an O vacancy with added 2 H near the interface of SiO2 on Si(001) (model 2), 0.8 Å into the Si from interface 1
functional: HISS
remark: one site in one model; a metastable level in HSE06; the same calculation in HSE06 missed its lab check
trap energy ET − EV for the +2/+1 transition, referenced to the Si valence band: 0.42 eV

interstitial H near the interface of Si2N2O on Si(001), 5.6 Å into the Si from interface 1, bonded to 2 Si at charge +1, bonded to 1 Si at charge -1
functional: HISS
remark: one site in one model; a metastable level in HSE06; the same calculation in HSE06 missed its lab check
trap energy ET − EV for the +1/0 transition, referenced to the Si valence band: 1.20 eV

interstitial H near the interfaces of HfO₂ over SiO₂ on Si(001), 1.3 Å into the amorphous SiO2 from interface 1, the upper (001) face of Si against SiO2, bonded to 1 Si at charge +1, bonded to 1 Si at charge -1
functional: TASK
remark: one site in one model; a metastable level in HSE06; its rebonding leaves an atom further out short of a bond; not converged with the cell's size; the same calculation in HSE06 missed its lab check
trap energy ET − EV for the +1/0 transition, referenced to the Si valence band: 0.23 eV

near-interfacial C_Si defect with H incorporated in Si₃N₄-on-Si(001), 3.8 Å into the Si from interface 1
functional: HISS
remark: one site in one model; one charge is only metastable; the same calculation in HSE06 missed its lab check
trap energy ET − EV for the +1/0 transition, referenced to the Si valence band: 1.47 eV
trap energy ET − EV for the +1/-1 transition, referenced to the Si valence band: 1.46 eV
trap energy ET − EV for the 0/-1 transition, referenced to the Si valence band: 1.45 eV

interstitial H near the interfaces of ZrO₂ over SiO₂ on Si(001), 0.4 Å into the amorphous ZrO2 from interface 2, the first interface of SiO2 with ZrO2, bonded to 1 O at charge +1, bonded to 2 Zr at charge -1
functional: r²SCAN
remark: one site in one model; one charge is only metastable; includes a wider rearrangement of the stack; the H stays a proton, with its electrons on the stack's own atoms; the same calculation in HSE06 missed its lab check
trap energy ET − EV for the +1/0 transition, referenced to the Si valence band: 1.22 eV

missing Si atom close to the HfO₂/Si(001) heterointerface, 1.7 Å into the Si from interface 1, the upper (001) face of Si against HfO2, at a site bonded to 4 Si
functional: TASK
remark: one site in one model; one charge is only metastable; the defect moves or rebonds away from this site; includes a wider rearrangement of the stack; not converged with the cell's size; the same calculation in HSE06 missed its lab check
trap energy ET − EV for the 0/-1 transition, referenced to the Si valence band: 1.57 eV

N_Si close to the Si₄O₅N₂–Si(001) interface, 7.3 Å into the Si from interface 1
functional: TASK
remark: one site in one model; one charge is only metastable; the same calculation in HSE06 missed its lab check
trap energy ET − EV for the +1/0 transition, referenced to the Si valence band: -0.11 eV

O vacancy with added Cl near the Al₂O₃/Si(001) interface, 0.2 Å into the amorphous Al2O3 from interface 1, the upper (001) face of Si against Al2O3
functional: TASK
remark: one site in one model; the same calculation in HSE06 missed its lab check
trap energy ET − EV for the +1/-1 transition, referenced to the Si valence band: 0.87 eV